DFT results

HSE06 predicts that the magnesium zinc nitride Mg2ZnN2 in #139 (pressurized to 16 GPa) has a calculated Eg^dir of 1.153 eV.

MN12-SX gives Ca2BiNbO6 in R-3 a calculated Eg^dir of 3.191 eV.